trigonal Pd3Zn2Al (space group P-3m1) by r2SCAN → absolute value of eQV_zz/h at the aluminum nucleus 1.03 MHz, highest Al NQR frequency 0.310 MHz
orthorhombic Li5AlO4 (space group Pbca) by r2SCAN → electron effective mass along b 0.60 m0, conduction-band effective mass along a 0.61 m0, electron m* (∥ c) 0.64 m0
TlSO2Cl (space group P21) by HSE06 → calculated Eg (direct) 3.58 eV, bandgap calculated with spin–orbit coupling (SOC) 3.43 eV, calculated direct band gap with SOC 3.50 eV
monoclinic Na2AgNiF6 (space group P2_1/c) by r2SCAN+U → μ_0M_s 0.093 T
Y8Ge5Sb (space group I-4) by r2SCAN → second-order elastic constant C16 3.4 GPa
trigonal Tl3Mg2SnCl9 (space group P-3m1) by r2SCAN+rVV10 → calculated direct band gap with SOC 2.98 eV
Fe2VSi (space group Fm-3m) by r2SCAN → imaginary part of the dielectric constant due to interband transitions at 3 eV 28, imaginary part of the dielectric constant due to interband transitions at 5 eV 9.0
cubic Rb2ZnNiF6 (space group Fm-3m) by r2SCAN+U → V/N 14 Å³/atom
tetragonal Ir5ZnGa4 (space group P4/mmm), Mössbauer hyperfine parameters of 193Ir by r2SCAN → mean IS (vs. metallic Ir) -1.24 mm/s
orthorhombic Cr2FeB2 (space group Immm) by r2SCAN → EFG Vzz (B) 0.26 ×10²¹ V/m², EFG asymmetry parameter η at the B site 0.10, absolute value of eQV_zz/h at the boron nucleus 0.253 MHz, highest B NQR frequency 0.127 MHz
tetragonal Sr2Pt3AuAs4 (space group P-4m2) by r2SCAN → CIELAB lightness L* 72, a* (CIELAB colour) 4, yellowness (b*) 5, C* (CIELAB color) 6
monoclinic Cu2SbF8 (space group C2/m), Mössbauer hyperfine parameters of 121Sb by r2SCAN → isomeric shift of Sb referred to InSb 9.23 mm/s, e²qQ for Sb -3.92 mm/s, EFG Vzz (Sb) 8.94 ×10²¹ V/m², EFG asymmetry parameter η at the Sb site 0.30